DFT results

crystal	space group	system	method	remark	surface energy [J/m²]
MnGaPo2	P-3m1	(11-22) surface, no spin	r²SCAN	perhaps lowered by a distortion	0.54
In$_{2}$Ge$_{2}$Te	I4$_{1}$/amd, #141	(116) facet	r²SCAN+rVV10	-	0.67
Pd3RhSe4	P2/m	(100) surface	r²SCAN	-	0.47
TiW	Fd-3m	(310) surface	r²SCAN+rVV10	-	2.98
La3Ru2In3	C2/m	(100) surface	r²SCAN	-	0.74
Ge$_{2}$TcO$_{6}$	P$\bar{3}$1m, #162	(2$\bar{1}$$\bar{1}$1) facet	r²SCAN	-	1.77
Cu$_{2}$AuSn	Pmmn, #59	(100) facet	r²SCAN	-	0.80
AlVO$_{4}$	I$\bar{4}$, #82	(110) facet	r²SCAN	may be polar	0.95
Mn2NbAl	Fm-3m	(331) surface	PBEsol	-	2.78
CuNiO$_{3}$	R$\bar{3}$, #148	(11$\bar{2}$0) facet	r²SCAN	-	1.32
Mn3Ir	Cmcm	(110) surface	r²SCAN	-	2.01
Cs2PbCdO4	I-4	(100) surface	r²SCAN	-	0.46
TiMo$_{2}$Si	P4$_{2}$/mmc, #131	(221) facet	r²SCAN	-	2.81
HfSnSe3	R-3	(0001) surface	r²SCAN+rVV10	-	0.23
TiMoMnRu3Ga2	Cmme	(100) surface	r²SCAN	-	2.25
CuAu-ordered In$_{0.5}$Ga$_{0.5}$Sb	-	(100) facet	r²SCAN+rVV10	-	0.60